HSE06 predicts that Sc4PN3 (Pm-3m) (remark: doubtful: it includes the strain energy of another functional's geometry) has an alloy formation enthalpy from the Fm-3m parent compounds ScN and ScP of 385.8 meV per atom.